| Crystal | Space group | Method | Bulk modulus [GPa] | lab value |
|---|---|---|---|---|
| Ag1 Ga5 Y1 | P4/mmm | r2SCAN meta-GGA | 72 | - |
| MnRh3Zn2 | Cmmm | r2SCAN meta-GGA | 189 | - |
| Fe2 O4 Ti1 | C2/c | r2SCAN+U | 164 | Fe2 O4 Ti1 (spinel, Fd-3m): bulk modulus 121 GPa |
| BiMgO(AsO4) | P-1 | r2SCAN meta-GGA | 70 | - |
| Ba6IrPd | C2/m | r2SCAN+rVV10 | 13 | - |
| Al4 Hf3 Pd2 | C2/m | r2SCAN meta-GGA | 139 | - |
| Ir6 Sc1 Y5 | Cmmm | r2SCAN meta-GGA | 144 | - |
| C13H18N2OS | Cc | r2SCAN+rVV10 | 12 | - |
| Fe8 Ti1 W3 | P3m1 | r2SCAN meta-GGA | 200 | - |
| Ag3 Co1 La4 | P4/mmm | r2SCAN meta-GGA | 54 | - |
| PtGaF6 | P-1 | r2SCAN meta-GGA | 43 | - |
| Ca3NiTiO6 | R-3c | r2SCAN+U | 121 | - |